DFT results

1. ferroelectric orthorhombic HfO<sub>2</sub>, nearest-neighbor Zr<sub>Hf</sub>–Ti<sub>Hf</sub> pair, charge +1, spin 1/2, about C1 symmetry, nucleus: Hf with 7 O at 2.03 to 2.26 Å, 2.26 Å from the atom with the most spin: PBEsol on HSE06 geometries (remark: hardly checked against measurements for such a metal; a lower, rearranged state exists; the electron may be partly the host's own; the isotropic part lacks core polarization) isotropic component of the ¹⁷⁷Hf hyperfine tensor -7.34 MHz, dipolar ¹⁷⁷Hf hyperfine coupling constant T (A∥ = a<sub>iso</sub> + 2T) 0.44 MHz
2. tetragonal HfSiO<sub>4</sub> (No. 141), Co<sub>Hf</sub> defect, charge -3, spin 1, about C2v symmetry, nucleus: Hf with 8 O at 2.00 to 2.36 Å, 3.4 Å from the atom with the most spin, mean of 2 alike: DD-PBE0 on HSE06 geometries (remark: hardly checked against measurements for such a metal; the isotropic part lacks core polarization) isotropic component of the ¹⁷⁷Hf hyperfine tensor -0.92 MHz, dipolar ¹⁷⁷Hf hyperfine coupling constant T (A∥ = a<sub>iso</sub> + 2T) 0.13 MHz
3. HfZrO<sub>4</sub> (No. 7), nearest-neighbor W<sub>Hf</sub>–F<sub>O</sub> pair, polar orthorhombic phase, Hf and Zr in alternate (001) planes, charge 0, spin 3/2, on the O site with 2 Hf and 1 Zr at a mean 2.11 Å, about C1 symmetry, nucleus: Hf with 7 O at 2.04 to 2.23 Å, 3.33 Å from the atom with the most spin: hybrid DFT (HSE06) (remark: hardly checked against measurements for such a metal; the isotropic part lacks core polarization) isotropic component of the ¹⁷⁷Hf hyperfine tensor 5.29 MHz, dipolar ¹⁷⁷Hf hyperfine coupling constant T (A∥ = a<sub>iso</sub> + 2T) 0.23 MHz